- Ge-O bond breaking by HCl(aq) in GeO₂ modeled as a Ge(OGeH₃)(OH)₂-OGeH₃ cluster, 3 further explicit waters, etchant at 1 mol/L, its parts already together, associative path: ωB97M-V/C-PCM//B3LYP-D4 (remark: this method missed its lab check) G_rel of the reactant complex (RC) at 25 °C, with the infinitely separated reactants set to zero 13.3 kJ/mol, free energy of TS1 (Ge–Cl formation with H transfer) relative to the isolated reactants at 25 °C 4.5 kJ/mol, G_rel of the intermediate (adduct, 25 °C, separated reactants as reference) -1.7 kJ/mol, Gibbs energy of the Ge–O cleavage transition state (TS2) at 25 °C measured from the reactants at infinite separation 12.3 kJ/mol, Gibbs energy ΔG of the post-reactive complex relative to the reactants at infinite separation (25 °C) 13.1 kJ/mol
- otherwise H-passivated Si(001)-(2×1) surface, band of the antisymmetric deformation of SiH3 bonded to Ge (mixed with the antisymmetric deformation of SiH3 bonded to Si; 2 modes per cell) at the reacting site after the step Si2H6(g) → SiH3* + SiH3* (at neighbouring atoms of two dimers in one row (bare Si and bare Ge)), 2.4 nm² cell: GGA-PBEsol (remark: not checked against measurements; the product may have lower forms; rough, from few k-points) absolute IR intensity A per cell (E ∥ surface, both directions summed) 150 km/mol
- CH₃NH₂(ads) on Mo(111): detailed balance with unit sticking on rev-vdW-DF2 (remark: this method missed its lab check on binding energies) log10(k_des/s⁻¹) at 200 °C 3.4, log10(k_des/s⁻¹) at 300 °C 5.5, log10(k_des/s⁻¹) at 400 °C 7.0
- solution-phase Si–Cl scission by HF (halogen-etched silicon model cluster Si(SiH₃)₃–Cl, water as solvent), 3 further explicit waters, etchant at 1 mol/L, associative path: r²SCAN-D4/SMD//B3LYP-D4 (remark: this method missed its lab check; no saddle was found, so a constrained structure stands in for it) Gibbs energy of the Si–Cl cleavage transition state (TS2) at 25 °C measured from the reactants at infinite separation 63.9 kJ/mol